* Ba-alloyed RP Sr<sub>3</sub>Ti<sub>2</sub>O<sub>7</sub> (1 Sr → Ba per 2 f.u.), stress-free, space group Cmmm: HSE06 on r²SCAN+rVV10 geometries (remark: not checked against measurements) calculated band gap 3.43 eV